Calculations on the Ga$_{5}$NP$_{3}$As(100) surface in Imm2 (7.5 Å film) with DFT-r2SCAN yield an E$_{vac}$ − E$_{CBM}$ of 4.39 eV.
Calculations on Al$_{2}$Ga$_{4}$P$_{2}$As$_{3}$Sb in Cm with DFT-PBEsol yield a hole eff. mass (directional harmonic avg.) of 0.191 m_e and an enthalpy of mixing ΔH$_{mix}$ from the Cm end members Ga$_{6}$P$_{2}$As$_{3}$Sb and Al$_{6}$P$_{2}$As$_{3}$Sb of 4.988 meV/atom.
Calculations on the PtAu$_{3}$(010) surface in C2/m (5.7 Å film) with DFT-PBEsol yield a surface energy σ of 1.51 J/m².
With r2SCAN+rVV10, we obtain for the RuAs$_{4}$(010) surface in P2$_{1}$/c (7.6 Å film) a work function Φ of 4.87 eV.